Calculated properties

DFT (PBEsol) run on Si5Se5S in Cm, on the lattice of Ge5Se5S finished: mean nearest-neighbor separation = 2.457 Å, average nearest-neighbor distance at the 6-coordinate Si site = 2.691 Å
r2SCAN meta-GGA run on HgZn4Te5 in R3m, +2% uniaxial strain along [0001], other dimensions held finished: mean nearest-neighbor separation = 2.689 Å, shortest Te–neighbor distance in the first coordination shell = 2.665 Å, maximum distance from Te to its first-shell neighbors = 2.835 Å
r2SCAN meta-GGA run on Li5Ir6Al in Immm, on the lattice of Mg5Ir6Al finished: mean nearest-neighbor separation = 2.571 Å, d_avg (Li site to first-shell neighbours) = 2.788 Å
r2SCAN meta-GGA run on Au4Ga3Bi3 in P3m1, +1% biaxial strain in the (0001) plane, other dimensions held finished: mean nearest-neighbor separation = 2.744 Å, shortest Bi–neighbor distance in the first coordination shell = 2.870 Å, maximum distance from Bi to its first-shell neighbors = 3.057 Å
DFT (PBEsol) run on Na2FeBr4 in Cmmm, spins 120° spiral finished: mean nearest-neighbor separation = 2.699 Å
r2SCAN meta-GGA run on GeSnTe2 in P4/mmm, +1.5% shear strain between [001] and [110] finished: mean nearest-neighbor separation = 3.090 Å, shortest Te–neighbor distance in the first coordination shell = 3.090 Å, maximum distance from Te to its first-shell neighbors = 3.091 Å
DFT (PBEsol) run on CaRuCoO6 in P-31m, on the lattice of SrRuCoO6 finished: mean nearest-neighbor separation = 1.942 Å, average nearest-neighbor distance at the 6-coordinate Ca site = 2.487 Å
r2SCAN meta-GGA run on V2PdCu in P4/mmm, +3% shear strain between [001] and [110] finished: mean nearest-neighbor separation = 2.568 Å, shortest V–neighbor distance in the first coordination shell = 2.568 Å, maximum distance from V to its first-shell neighbors = 2.719 Å
HSE06 hybrid DFT run on 3R-AgInO2, -3% biaxial strain in the (11-20) plane, other dimensions held finished: mean nearest-neighbor separation = 2.047 Å, shortest In–neighbor distance in the first coordination shell = 2.130 Å, maximum distance from In to its first-shell neighbors = 2.151 Å
r2SCAN meta-GGA run on A15 V3Pt, -3% uniaxial strain along [111], other dimensions held finished: mean nearest-neighbor separation = 2.437 Å, shortest Pt–neighbor distance in the first coordination shell = 2.635 Å, maximum distance from Pt to its first-shell neighbors = 2.665 Å
r2SCAN meta-GGA run on VCo3 in Pm-3m, +2.4% biaxial strain in the (001) plane, other dimensions held finished: mean nearest-neighbor separation = 2.488 Å, shortest V–neighbor distance in the first coordination shell = 2.488 Å, maximum distance from V to its first-shell neighbors = 2.518 Å
r2SCAN meta-GGA run on Hf4MoGa in P4/mcc, on the lattice of Hf4FeGa finished: mean nearest-neighbor separation = 2.774 Å, average nearest-neighbor distance at the 10-coordinate Mo site = 2.774 Å